We ran DFT-r2SCAN on an O atom (bonded to 1 In, 2 Ga and 1 Zn; 3.99 Å from the defect) at interstitial H (charge -1; as H on metal; nearest metals Ga at 1.7 Å, Zn at 1.9 Å, Zn at 2.6 Å, Ga at 3.1 Å and Ga at 3.3 Å) in amorphous multicomponent oxide with In, Ga and Zn cations in a mole ratio of 1:4:1 (remark: such values missed their lab check; a learned potential made the glass; usually not the lowest form at this charge) and found that its oxygen-17 quadrupolar coupling C_Q is 2.38 MHz and its asymmetry η_Q of the quadrupole coupling tensor is 0.70. When an O atom (bonded to 4 In at 2.05 to 2.34 Å) in amorphous In-Zn oxide (In:Zn = 2:1) (defect-free, quenched sample 8) is calculated with r²SCAN with semicore states (remark: such values missed their lab check; a learned potential made the glass; the sign means little, as η is near 1), the oxygen-17 quadrupolar coupling C_Q is -1.54 MHz. We ran DFT-r2SCAN on an O atom (bonded to 1 Ga and 2 Zn; 3.09 Å from the defect) at an O vacancy (charge +2; the missing O was bonded to 3 In and 1 Zn; nearest metals In at 2.3 Å, In at 2.3 Å, Zn at 2.5 Å, In at 2.5 Å and Ga at 3.4 Å) in amorphous multicomponent oxide with In, Ga and Zn cations in a mole ratio of 3:2:1 (remark: such values missed their lab check; a learned potential made the glass; includes a lasting rearrangement of the glass) and found that its oxygen-17 quadrupolar coupling C_Q is 5.60 MHz and its asymmetry η_Q of the quadrupole coupling tensor is 0.42. We ran DFT-r2SCAN on an O atom (bonded to 3 Ga and 1 Zn; 2.61 Å from the defect) at an O vacancy holding one H (charge -1; as H on metal; the missing O was bonded to 3 Ga; nearest metals Ga at 1.7 Å, Ga at 1.8 Å, Ga at 2.2 Å, Zn at 2.9 Å and Ga at 3.1 Å) in amorphous Ga-Zn mixed oxide with a molar Ga-to-Zn ratio of 2:1 (remark: such values missed their lab check; a learned potential made the glass; metals trap two of the electrons; the sign means little, as η is near 1) and found that its oxygen-17 quadrupolar coupling C_Q is 2.10 MHz and its asymmetry η_Q of the quadrupole coupling tensor is 0.98. When an O atom (bonded to 1 In and 2 Ga; 2.69 Å from the defect) at interstitial H (charge -1; as H on metal; nearest metals In at 1.8 Å, Ga at 1.9 Å, Ga at 2.6 Å, In at 2.7 Å and Ga at 3.2 Å) in amorphous In-Ga oxide (In:Ga = 1:2) is calculated with HSE06 on r²SCAN geometries (remark: such values missed their lab check; a learned potential made the glass; usually not the lowest form at this charge), the oxygen-17 quadrupolar coupling C_Q is 5.53 MHz. We ran LAK on r²SCAN geometries on an O atom (bonded to 1 In and 2 Ga; 2.40 Å from the defect) at an O vacancy holding one H (charge -1; as H on metal; the missing O was bonded to 1 In and 2 Ga; nearest metals Ga at 1.6 Å, In at 1.7 Å, Ga at 2.2 Å, Ga at 3.3 Å and In at 3.4 Å) in amorphous In-Ga oxide (In:Ga = 1:5) (remark: such values missed their lab check; a learned potential made the glass; metals trap two of the electrons, and in HSE06 such forms are almost never as stable as charge +1; includes a lasting rearrangement of the glass) and found that its oxygen-17 quadrupolar coupling C_Q is 5.54 MHz. When an O atom (bonded to 2 In and 2 Zn; 3.89 Å from the defect) at interstitial H (charge -1; as a hydroxyl; nearest metals Zn at 2.4 Å, Zn at 2.6 Å, Zn at 2.7 Å, Zn at 2.9 Å and Zn at 3.0 Å) in amorphous In-Zn mixed oxide with a molar In-to-Zn ratio of 1:5 is calculated with LAK on r²SCAN geometries (remark: such values missed their lab check; a learned potential made the glass; it may ionize in a larger cell; metals trap two of the electrons, and in HSE06 such forms are almost never as stable as charge +1), the oxygen-17 quadrupolar coupling C_Q is 2.50 MHz. When an O atom (bonded to 3 Ga; 3.94 Å from the defect) at interstitial H (charge -1; as a hydroxyl; nearest metals Zn at 2.5 Å, Ga at 2.5 Å, Zn at 2.6 Å, Ga at 2.8 Å and Ga at 3.0 Å) in amorphous Ga-Zn mixed oxide with a molar Ga-to-Zn ratio of 5:1 is calculated with LAK on r²SCAN geometries (remark: such values missed their lab check; a learned potential made the glass; metals trap two of the electrons), the oxygen-17 quadrupolar coupling C_Q is 6.04 MHz.